Relaxed structures from a DFT study of these cases, among others:
- the reaction Sc(C2H5)* + F* + C2H6(g) → Sc(C2H5)2* + HF(g) at a top Sc atom (originally bonded to 5 F) on ScF3(100) at its fivefold site
- the reaction Sc(C2H5)2* + F* → Sc vacancy + ScF(C2H5)2(g) at a top Sc atom (originally bonded to 5 F) on ScF3(100) at its fivefold site
- the reaction Sc* + 3 F* → Sc vacancy + ScF3(g) at a top Sc atom (originally bonded to 5 F) on ScF3(100) at its fivefold site
- the reaction Sc* + 3 F* + 2 C2H6(g) → Sc vacancy + ScF(C2H5)2(g) + 2 HF(g) at a top Sc atom (originally bonded to 5 F) on ScF3(100) at its fivefold site
- the etch reaction ScF3(s) + 2 C2H6(g) → ScF(C2H5)2(g) + 2 HF(g) of bulk ScF3 (Pm-3m)
- the reaction Sc(C2H5)* + F* + Zn(C2H5)2(g) → Sc(C2H5)2* + ZnF(C2H5)(g) at a top Sc atom (originally bonded to 5 F) on ScF3(100) at its fivefold site
- the reaction Sc* + 3 F* + 2 Zn(C2H5)2(g) → Sc vacancy + ScF(C2H5)2(g) + 2 ZnF(C2H5)(g) at a top Sc atom (originally bonded to 5 F) on ScF3(100) at its fivefold site
- a top Sc atom (originally bonded to 5 F) carrying 1 C2H5 (the surface has 1 F fewer) on ScF3(100) at its fivefold site

They can include metastable forms and reference structures, such as a clean host or a free molecule. Learned potentials proposed many of the starting structures, and made any amorphous part.

A slab (4 C, 88 F, 10 H and 30 Sc atoms), relaxed in r2SCAN+rVV10 with the first 35 atoms held:
132
Lattice="12.7155 0 0 0 12.7155 0 0 0 32.5" pbc="T T F"
F 8.837 1.39 6.002
F 1.21 3.934 6.002
F 6.298 6.477 6
F 11.379 9.02 6.001
F 3.749 11.561 6.002
Sc 8.912 1.263 7.825
Sc 1.282 3.806 7.824
Sc 6.368 6.349 7.822
Sc 11.455 8.892 7.823
Sc 3.825 11.435 7.824
F 10.866 0.598 7.906
F 0.639 1.844 7.917
F 3.237 3.141 7.907
F 5.725 4.387 7.915
F 8.323 5.684 7.906
F 10.812 6.931 7.918
F 0.694 8.227 7.903
F 3.183 9.474 7.919
F 5.78 10.771 7.904
F 8.268 12.017 7.918
F 4.487 0.663 8.087
F 6.963 1.904 8.101
F 9.573 3.205 8.089
F 12.049 4.447 8.099
F 1.943 5.748 8.091
F 4.419 6.989 8.096
F 7.029 8.292 8.088
F 9.506 9.533 8.1
F 12.117 10.835 8.087
F 1.877 12.076 8.102
Sc 0.005 0.001 8.293
Sc 5.091 2.544 8.293
Sc 10.177 5.087 8.293
Sc 2.548 7.63 8.292
Sc 7.634 10.173 8.293
F 8.949 1.156 10.004
F 1.349 3.689 9.975
F 6.429 6.18 9.981
F 11.513 8.79 9.985
F 3.898 11.33 9.98
F 12.671 0.195 10.202
F 5.022 2.695 10.212
F 10.058 5.246 10.197
F 2.489 7.753 10.208
F 7.54 10.344 10.197
F 6.925 8.287 11.811
F 9.468 3.214 11.918
Sc 1.271 3.797 11.925
F 12.056 4.384 11.948
Sc 6.376 6.361 11.929
F 12.041 10.846 11.868
Sc 3.822 11.441 11.93
F 4.391 0.664 12.021
Sc 8.903 1.266 11.988
F 6.953 1.837 12.047
F 1.856 5.731 12.026
F 4.44 6.918 12.012
Sc 11.459 8.905 11.962
F 9.507 9.457 12.017
F 1.891 12.017 11.998
F 10.914 6.957 12.129
F 10.833 0.695 12.214
F 0.711 1.879 12.225
F 3.19 3.244 12.203
Sc 10.18 5.079 12.224
F 0.67 8.314 12.213
F 3.258 9.516 12.198
Sc 7.629 10.15 12.225
F 5.74 10.877 12.238
F 8.343 12.031 12.167
Sc 5.089 2.55 12.268
F 5.8 4.444 12.25
F 8.294 5.798 12.268
Sc 2.554 7.617 12.263
Sc 12.712 12.697 12.253
F 8.861 1.457 14.025
F 1.133 3.914 14.004
F 6.345 6.614 14.023
F 11.47 9.274 13.976
F 3.718 11.576 14.008
F 7.5 9.59 14.125
F 5.051 2.486 14.235
F 10.248 4.678 14.168
F 2.655 7.493 14.216
F 0.037 12.514 14.215
F 10.495 7.083 14.814
F 7.991 11.93 14.898
H 10.303 2.758 15.848
Sc 8.669 0.816 15.931
H 8.58 3.317 15.872
Sc 1.178 3.745 15.911
Sc 6.349 6.483 15.938
F 0.496 8.03 15.947
Sc 11.298 8.643 15.858
Sc 3.724 11.446 15.916
F 10.588 0.261 16.025
Sc 7.62 10.305 16.042
F 0.429 1.904 16.091
F 5.814 4.541 16.101
Sc 10.256 5.433 16.056
F 3.134 9.552 16.119
F 6.867 1.656 16.19
F 3.038 3.092 16.183
F 9.461 9.479 16.188
F 5.627 10.833 16.175
F 4.325 0.588 16.327
Sc 5.038 2.564 16.345
F 12.132 4.633 16.332
F 1.948 5.567 16.252
F 8.269 5.96 16.275
F 4.477 6.983 16.314
Sc 2.465 7.571 16.328
F 1.862 12.003 16.31
Sc 12.569 12.514 16.324
C 9.508 3.215 16.443
F 12.02 10.522 16.356
F 6.9 8.353 16.492
F 10.855 7.065 17.186
C 9.355 2.656 17.838
C 8.08 11.791 17.773
H 7.596 0.029 18.047
H 9.055 1.578 17.951
F 12.477 0.114 18.136
H 7.271 11.107 18.121
F 5.131 2.73 18.173
F 2.361 7.722 18.154
H 10.294 2.684 18.394
H 8.588 3.18 18.411
H 9.726 10.561 18.513
H 10.11 12.259 18.47
C 9.301 11.554 18.671
H 9.059 11.638 19.734

A slab (4 C, 88 F, 10 H and 30 Sc atoms), relaxed in r2SCAN+rVV10 with the first 35 atoms held:
132
Lattice="12.7155 0 0 0 12.7155 0 0 0 32.5" pbc="T T F"
F 8.837 1.39 6.002
F 1.21 3.934 6.002
F 6.298 6.477 6
F 11.379 9.02 6.001
F 3.749 11.561 6.002
Sc 8.912 1.263 7.825
Sc 1.282 3.806 7.824
Sc 6.368 6.349 7.822
Sc 11.455 8.892 7.823
Sc 3.825 11.435 7.824
F 10.866 0.598 7.906
F 0.639 1.844 7.917
F 3.237 3.141 7.907
F 5.725 4.387 7.915
F 8.323 5.684 7.906
F 10.812 6.931 7.918
F 0.694 8.227 7.903
F 3.183 9.474 7.919
F 5.78 10.771 7.904
F 8.268 12.017 7.918
F 4.487 0.663 8.087
F 6.963 1.904 8.101
F 9.573 3.205 8.089
F 12.049 4.447 8.099
F 1.943 5.748 8.091
F 4.419 6.989 8.096
F 7.029 8.292 8.088
F 9.506 9.533 8.1
F 12.117 10.835 8.087
F 1.877 12.076 8.102
Sc 0.005 0.001 8.293
Sc 5.091 2.544 8.293
Sc 10.177 5.087 8.293
Sc 2.548 7.63 8.292
Sc 7.634 10.173 8.293
F 8.944 1.16 10.005
F 1.347 3.69 9.974
F 6.43 6.181 9.982
F 11.512 8.788 9.985
F 3.896 11.332 9.98
F 12.677 0.192 10.202
F 5.028 2.693 10.213
F 10.056 5.25 10.197
F 2.489 7.751 10.208
F 7.538 10.343 10.197
F 6.915 8.289 11.813
F 9.455 3.218 11.924
Sc 1.268 3.797 11.925
F 12.05 4.373 11.94
Sc 6.375 6.36 11.931
F 12.031 10.848 11.87
Sc 3.821 11.441 11.931
F 4.382 0.667 12.019
Sc 8.901 1.266 11.989
F 1.844 5.735 12.029
F 4.435 6.908 12.012
Sc 11.458 8.904 11.962
F 9.502 9.448 12.012
F 1.887 12.008 12.006
F 6.949 1.828 12.063
F 10.924 6.953 12.136
F 10.835 0.704 12.201
F 0.718 1.876 12.224
F 3.191 3.255 12.19
Sc 10.179 5.079 12.224
F 0.672 8.324 12.212
F 3.266 9.513 12.196
Sc 7.628 10.149 12.224
F 5.743 10.885 12.238
F 8.351 12.028 12.163
Sc 5.085 2.55 12.268
F 5.808 4.441 12.251
F 8.296 5.806 12.272
Sc 2.553 7.617 12.262
Sc 12.71 12.697 12.253
F 8.875 1.448 14.025
F 1.132 3.909 14.006
F 6.339 6.615 14.025
F 11.461 9.27 13.975
F 3.722 11.575 14.009
F 7.501 9.589 14.125
F 5.018 2.495 14.235
F 10.27 4.685 14.169
F 2.652 7.499 14.216
F 0.018 12.517 14.216
F 10.436 7.102 14.821
F 7.986 11.93 14.891
H 8.591 3.318 15.8
Sc 8.654 0.815 15.932
H 10.309 2.754 15.916
Sc 1.164 3.748 15.914
Sc 6.337 6.488 15.94
F 0.482 8.034 15.936
Sc 11.282 8.645 15.858
Sc 3.716 11.451 15.918
F 10.576 0.273 16.046
Sc 7.611 10.31 16.037
F 6.85 1.658 16.146
F 0.417 1.907 16.093
F 5.797 4.546 16.099
Sc 10.241 5.439 16.056
F 3.127 9.556 16.123
F 3.024 3.099 16.21
F 1.933 5.573 16.245
F 9.452 9.493 16.208
F 5.622 10.843 16.18
F 4.31 0.594 16.331
Sc 5.026 2.569 16.343
F 12.118 4.635 16.336
F 8.252 5.964 16.293
F 4.464 6.988 16.32
Sc 2.451 7.577 16.326
F 1.851 12.004 16.297
Sc 12.558 12.516 16.326
C 9.475 3.232 16.438
F 12.005 10.525 16.354
F 6.887 8.361 16.487
F 10.858 7.065 17.184
C 9.215 2.717 17.835
C 8.069 11.814 17.767
H 7.534 0.024 18.045
H 8.934 1.636 17.96
F 12.491 0.104 18.141
H 7.3 11.086 18.117
F 5.168 2.722 18.17
F 2.338 7.724 18.152
H 8.386 3.24 18.317
H 10.099 2.793 18.473
H 9.801 10.686 18.473
H 10.057 12.406 18.493
C 9.302 11.638 18.664
H 9.051 11.669 19.728

A slab (4 C, 88 F, 10 H and 30 Sc atoms), relaxed in r2SCAN+rVV10 with the first 35 atoms held:
132
Lattice="12.7155 0 0 0 12.7155 0 0 0 32.5" pbc="T T F"
F 8.837 1.39 6.002
F 1.21 3.934 6.002
F 6.298 6.477 6
F 11.379 9.02 6.001
F 3.749 11.561 6.002
Sc 8.912 1.263 7.825
Sc 1.282 3.806 7.824
Sc 6.368 6.349 7.822
Sc 11.455 8.892 7.823
Sc 3.825 11.435 7.824
F 10.866 0.598 7.906
F 0.639 1.844 7.917
F 3.237 3.141 7.907
F 5.725 4.387 7.915
F 8.323 5.684 7.906
F 10.812 6.931 7.918
F 0.694 8.227 7.903
F 3.183 9.474 7.919
F 5.78 10.771 7.904
F 8.268 12.017 7.918
F 4.487 0.663 8.087
F 6.963 1.904 8.101
F 9.573 3.205 8.089
F 12.049 4.447 8.099
F 1.943 5.748 8.091
F 4.419 6.989 8.096
F 7.029 8.292 8.088
F 9.506 9.533 8.1
F 12.117 10.835 8.087
F 1.877 12.076 8.102
Sc 0.005 0.001 8.293
Sc 5.091 2.544 8.293
Sc 10.177 5.087 8.293
Sc 2.548 7.63 8.292
Sc 7.634 10.173 8.293
F 8.954 1.16 10.006
F 1.348 3.69 9.974
F 6.432 6.18 9.978
F 11.508 8.793 9.985
F 3.905 11.33 9.982
F 12.662 0.193 10.201
F 5.024 2.691 10.212
F 10.056 5.256 10.194
F 2.487 7.752 10.209
F 7.537 10.333 10.199
F 6.929 8.29 11.807
F 9.471 3.215 11.896
Sc 1.272 3.797 11.924
F 12.061 4.391 11.947
Sc 6.378 6.365 11.925
F 12.04 10.843 11.879
Sc 3.821 11.443 11.932
F 4.392 0.665 12.031
Sc 8.906 1.268 11.996
F 1.858 5.73 12.032
F 4.44 6.922 12.006
Sc 11.457 8.903 11.961
F 9.504 9.46 12.038
F 1.893 12.019 11.973
F 6.954 1.839 12.052
F 10.904 6.96 12.126
F 8.348 12.032 12.14
F 10.838 0.692 12.229
F 0.71 1.879 12.221
F 3.192 3.244 12.189
F 5.8 4.448 12.246
Sc 10.18 5.076 12.218
F 0.668 8.311 12.209
F 3.257 9.517 12.202
Sc 7.626 10.156 12.231
F 5.738 10.882 12.248
Sc 5.091 2.552 12.266
F 8.293 5.799 12.276
Sc 2.555 7.618 12.262
Sc 0 12.696 12.251
F 8.864 1.479 14.025
F 1.152 3.894 14.01
F 6.331 6.618 14.018
F 11.469 9.243 13.979
F 3.69 11.577 14.015
F 10.253 4.649 14.15
F 7.455 9.559 14.126
F 5.023 2.509 14.234
F 2.655 7.487 14.217
F 0.104 12.492 14.21
F 10.568 7.011 14.82
F 7.965 11.904 14.829
H 8.666 3.494 15.805
F 10.602 0.187 15.878
Sc 8.686 0.81 15.936
H 10.4 2.911 15.911
Sc 1.192 3.727 15.915
Sc 6.347 6.491 15.93
Sc 11.301 8.624 15.861
Sc 3.709 11.444 15.923
Sc 10.255 5.411 16.046
F 0.5 8.019 15.958
Sc 7.618 10.332 16.005
F 6.834 1.586 16.125
F 0.445 1.886 16.103
F 5.824 4.543 16.108
F 3.127 9.545 16.118
F 9.45 9.451 16.113
F 3.051 3.096 16.231
F 8.273 5.934 16.226
F 5.617 10.829 16.194
F 4.294 0.588 16.334
Sc 5.058 2.551 16.338
F 12.124 4.596 16.329
F 1.936 5.56 16.254
F 4.475 6.977 16.314
Sc 2.466 7.564 16.328
Sc 12.55 12.495 16.308
C 9.462 3.096 16.434
F 12.017 10.495 16.371
F 1.849 11.983 16.376
F 6.908 8.353 16.489
F 10.835 7.071 17.186
C 8.219 11.798 17.689
C 9.544 3.599 17.848
H 9.909 4.66 18.026
H 8.899 10.977 17.967
F 12.281 0.12 18.105
H 7.214 11.537 18.066
H 9.72 0.596 18.205
F 5.24 2.694 18.167
F 2.372 7.709 18.157
H 8.029 1.195 18.259
H 8.571 3.602 18.342
C 8.681 0.329 18.445
H 10.241 3.016 18.453
H 8.667 0.206 19.53

A slab (4 C, 88 F, 10 H and 30 Sc atoms), relaxed in r2SCAN+rVV10 with the first 35 atoms held:
132
Lattice="12.7155 0 0 0 12.7155 0 0 0 32.5" pbc="T T F"
F 8.837 1.39 6.002
F 1.21 3.934 6.002
F 6.298 6.477 6
F 11.379 9.02 6.001
F 3.749 11.561 6.002
Sc 8.912 1.263 7.825
Sc 1.282 3.806 7.824
Sc 6.368 6.349 7.822
Sc 11.455 8.892 7.823
Sc 3.825 11.435 7.824
F 10.866 0.598 7.906
F 0.639 1.844 7.917
F 3.237 3.141 7.907
F 5.725 4.387 7.915
F 8.323 5.684 7.906
F 10.812 6.931 7.918
F 0.694 8.227 7.903
F 3.183 9.474 7.919
F 5.78 10.771 7.904
F 8.268 12.017 7.918
F 4.487 0.663 8.087
F 6.963 1.904 8.101
F 9.573 3.205 8.089
F 12.049 4.447 8.099
F 1.943 5.748 8.091
F 4.419 6.989 8.096
F 7.029 8.292 8.088
F 9.506 9.533 8.1
F 12.117 10.835 8.087
F 1.877 12.076 8.102
Sc 0.005 0.001 8.293
Sc 5.091 2.544 8.293
Sc 10.177 5.087 8.293
Sc 2.548 7.63 8.292
Sc 7.634 10.173 8.293
F 8.952 1.159 10.007
F 1.347 3.691 9.975
F 6.431 6.18 9.979
F 11.508 8.794 9.985
F 3.904 11.331 9.982
F 12.664 0.191 10.202
F 5.025 2.691 10.212
F 10.058 5.256 10.194
F 2.487 7.752 10.209
F 7.538 10.334 10.199
F 6.927 8.29 11.808
F 9.469 3.216 11.896
Sc 1.272 3.797 11.924
Sc 6.377 6.365 11.925
F 12.038 10.843 11.881
Sc 3.821 11.443 11.933
F 4.391 0.665 12.032
Sc 8.906 1.269 11.997
F 12.06 4.388 11.952
F 1.856 5.731 12.032
F 4.439 6.921 12.007
Sc 11.457 8.903 11.961
F 9.504 9.459 12.036
F 1.892 12.017 11.978
F 6.953 1.838 12.054
F 10.905 6.959 12.125
F 8.35 12.032 12.142
F 10.839 0.695 12.228
F 0.711 1.879 12.221
F 3.192 3.246 12.187
F 5.801 4.447 12.246
Sc 10.179 5.077 12.218
F 0.668 8.313 12.209
F 3.257 9.516 12.202
Sc 7.626 10.157 12.232
F 5.739 10.883 12.245
Sc 5.091 2.552 12.267
F 8.293 5.801 12.274
Sc 2.554 7.618 12.263
Sc 0 12.696 12.252
F 8.867 1.478 14.026
F 1.155 3.894 14.011
F 6.331 6.618 14.018
F 11.469 9.243 13.979
F 3.696 11.574 14.017
F 10.246 4.649 14.15
F 7.458 9.562 14.126
F 5.022 2.509 14.235
F 2.653 7.487 14.218
F 0.099 12.493 14.211
F 10.577 7.007 14.819
F 7.945 11.912 14.833
H 8.664 3.495 15.806
F 10.598 0.18 15.877
Sc 8.685 0.81 15.937
H 10.398 2.914 15.907
Sc 1.192 3.726 15.916
Sc 6.347 6.49 15.93
Sc 11.301 8.623 15.861
Sc 3.71 11.442 15.925
Sc 10.255 5.41 16.046
F 0.5 8.019 15.959
Sc 7.618 10.333 16.007
F 6.833 1.588 16.129
F 0.444 1.885 16.102
F 5.824 4.542 16.11
F 9.449 9.447 16.111
F 3.129 9.543 16.118
F 3.05 3.093 16.231
F 8.273 5.935 16.224
F 5.618 10.828 16.202
F 4.293 0.587 16.334
Sc 5.058 2.55 16.34
F 12.123 4.595 16.327
F 1.936 5.558 16.258
F 4.474 6.974 16.314
Sc 2.465 7.562 16.329
Sc 12.549 12.493 16.308
C 9.462 3.095 16.432
F 12.023 10.492 16.368
F 1.849 11.98 16.373
F 6.906 8.353 16.486
F 10.832 7.069 17.187
C 8.228 11.795 17.691
C 9.548 3.596 17.847
H 9.907 4.66 18.025
H 8.927 10.991 17.97
F 12.284 0.123 18.103
H 9.663 0.68 18.132
H 7.23 11.514 18.073
F 5.23 2.691 18.17
F 2.371 7.712 18.158
H 7.946 1.163 18.32
H 8.576 3.594 18.345
C 8.662 0.339 18.441
H 10.25 3.017 18.449
H 8.759 0.191 19.519

A molecule (4 C, 1 F, 10 H and 1 Sc atoms), relaxed in r2SCAN+rVV10:
16
pbc="F F F"
Sc 0.245 0.476 -0.696
F 0.758 1.484 -2.173
C 1.133 -1.454 -0.259
C 0.038 -1.975 -1.193
H 0.977 -1.806 0.764
H 2.123 -1.758 -0.597
H 0.367 -2.027 -2.233
H -0.891 -1.337 -1.205
H -0.383 -2.948 -0.929
C -1.281 1.16 0.686
C -0.104 1.851 1.378
H -1.705 0.376 1.32
H -2.062 1.871 0.422
H 0.885 1.332 1.222
H -0.151 1.881 2.469
H 0.049 2.873 1.023

A molecule (4 C, 1 F, 10 H and 1 Sc atoms), relaxed in r2SCAN+rVV10:
16
pbc="F F F"
Sc 0.069 -0.88 -0.322
F 0.999 -2.308 -1.053
C -1.223 0.266 -1.637
C -0.012 1.161 -1.849
H -1.598 -0.149 -2.57
H -2.031 0.781 -1.112
H 0.838 0.984 -1.113
H -0.187 2.23 -1.714
H 0.465 1.009 -2.817
C -0.394 -0.946 1.798
C 0.893 -0.157 1.982
H -0.387 -1.882 2.353
H -1.278 -0.364 2.067
H 1.32 0.278 1.022
H 1.714 -0.764 2.364
H 0.812 0.739 2.6
